Simulation summary

## amorphous InGaZnO4, O atom (bonded to 1 In, 1 Ga and 1 Zn; 2.75 Å from the defect) at an O vacancy holding two H (charge 0; as two H on metals; the missing O was bonded to 3 In and 1 Zn; nearest metals Zn at 1.9 Å, In at 2.2 Å, In at 2.2 Å, In at 2.3 Å and Zn at 3.0 Å)
r2SCAN meta-GGA results
remark: such values missed their lab check; a learned potential made the glass; the sign means little, as η is near 1
electric quadrupole coupling constant C_Q of the O-17 nucleus: 3.87 MHz
quadrupolar asymmetry: 0.91